DFT results

Ir (R-3m), (10-11) surface, 11.7 Å film by vdW-DF-C09 (remark: doubtful: it includes the strain energy of another functional's geometry) => E_surf 3.40 J m-2
intermetallic Ti2NbSn(110) (Ama2, No. 40), 8.5-Å-thick slab by r²SCAN => E_surf 1.79 J m-2